Crystal; System; Functional; Remark; ω_harm [cm-1]
SiO2(101) (α-cristobalite, 4.9 single silanols/nm²); "band of the rock of CH3 bonded to C (the lower in wavenumber of 2 such; one mode per cell) at the reacting site after the step O-H* + Hf(MeCp)2Me(OMe) → O-Hf(MeCp)Me(OMe)* + MeCpH, A_cell = 1.6 nm²"; PBEsol; "such values missed their lab check in r2SCAN+rVV10; the product may have lower forms"; 951